CHGNet 0.3.0 (machine-learned potential) gives Al$_{2}$CuPtTi$_{2}$ in P$\bar{6}$m2 (uniaxially strained by -2.4% along [1$\bar{1}$00]) a total energy per atom referenced to zero strain of 1.989 meV/atom and a tension-positive uniaxial stress of -1.769 GPa.
Measurements on unstrained AgGaSe2 (chalcopyrite, I-42d) find a band gap of 1.85 eV. vdW-DF3-opt1 predicts that chalcopyrite AgGaSe2 in I-42d (+2.25% shear strain between [001] and [110]) has a computed lowest direct bandgap of 0.148 eV.
GAM predicts that MgP$_{2}$Pb in I$\bar{4}$2d (uniaxially strained by +0.8% along [001]) has a computed lowest direct bandgap of 0.661 eV.
HSE06 hybrid DFT gives MoTa in C2/m a Debye temperature derived from elastic moduli of 345.2 K.